Computed values

Crystal & Space group & Case & Theory & Remark & Result \\
\hline
CsRbSnClI₅ & Imm2 & - & r²SCAN & - & highest zone-center phonon frequency of the computed cell 263.3 1/cm \\
pyrite-type platinum diphosphide & - & (001) face, film thickness 8.5 Å & SCAN & doubtful: it includes the strain energy of another functional's geometry & surface energy γ 1.8 J m⁻² \\